DFT results

* 4H-silicon carbide, complex of fluorine substituting for carbon and a silicon-on-carbon antisite, 4H polytype, charge 0, spin 1/2, on the quasi-cubic site of C and the quasi-cubic site of C, about C1 symmetry, nucleus: Si with 3 C at 1.86 to 1.88 Å, with the most spin: PBEsol on HSE06 geometries (remark: the isotropic part lacks core polarization) isotropic hyperfine interaction with the ²⁹Si nucleus -321 MHz, ²⁹Si anisotropic HFCC A_aniso (A∥ = A_iso + 2A_aniso) -46.5 MHz
* diamond cubic silicon (Fd-3m, No. 227), complex of a gold substitutional and a tin substitutional, charge +1, spin 1, about C3v symmetry, nucleus: Si with 4 Si at 2.34 to 2.36 Å, 3.91 Å from the atom with the most spin, mean of 6 alike: r2SCAN on HSE06 geometries (remark: the ground state is unsure; the isotropic part lacks core polarization) isotropic hyperfine interaction with the ²⁹Si nucleus -5.47 MHz, ²⁹Si anisotropic HFCC A_aniso (A∥ = A_iso + 2A_aniso) -1.96 MHz